DFT results

crystal	symmetry	system	theory	result
HfZr<sub>2</sub>N	No. 20	-	r2SCAN	volume 18.0 Å³ per atom
Ni2Pd	Immm	(031) surface	r2SCAN	surface energy 1.73 J/m²
MoRhP	Pnma	-	r2SCAN	density 9.39 g/cm³; energy above competing phases 16 meV/atom; cohesive energy 5.46 eV/atom; states at Fermi level 0.34 per eV per atom
Cu<sub>3</sub>Nb<sub>2</sub>O<sub>8</sub>	No. 2	-	r2SCAN	shear modulus 54 GPa; Young's modulus 140 GPa
CuIn<sub>2</sub>Se<sub>3</sub>Br	No. 8	-	HSE06	computed band gap 1.23 eV
Ni8GeSi7	P-1	(1-10) surface, no spin	r2SCAN	surface energy 1.79 J/m²
Hf5O2	C2/c	(310) surface	r2SCAN	surface energy 2.11 J/m²
Ag<sub>2</sub>MgSnSeS<sub>3</sub>	No. 8	-	HSE06	computed least direct gap 1.44 eV